## a free-standing (111) film of 3 cation layers cut from cubic (fluorite, Fm-3m) CeO2, bare
r2SCAN+rVV10 results
remark: not checked against measurements
surface excess stress parallel to the cell edge of length 7.67 Å (positive values indicate tension): 3.60 N/m
surface stress σs perpendicular to the 7.67 Å cell vector (negative if compressive): 3.60 N/m
unsigned shear surface stress along the cell's 7.67 Å side: 0.00 N/m